## gas-phase reaction GeF4(SMe2) → GeF4 + Me2S
PBE0-D3(BJ) results
d_reactant(Ge-S), leaving ligand: 2.535 Å
total Wiberg-Mayer bond order to the leaving ligand: 0.43
relaxed force constant (1/compliance constant) of the scissile bond: 48 N/m
QTAIM charge of the leaving ligand in the reactant: 0.22 e
vertical electronic dissociation energy (unrelaxed fragments): 119 kJ mol⁻¹

## gas-phase reaction GeCl2(SMe2) → GeCl2 + Me2S
PBE0-D3(BJ) results
d_reactant(Ge-S), leaving ligand: 2.576 Å
total Wiberg-Mayer bond order to the leaving ligand: 0.55
relaxed force constant (1/compliance constant) of the scissile bond: 51 N/m
QTAIM charge of the leaving ligand in the reactant: 0.19 e
vertical electronic dissociation energy (unrelaxed fragments): 99 kJ mol⁻¹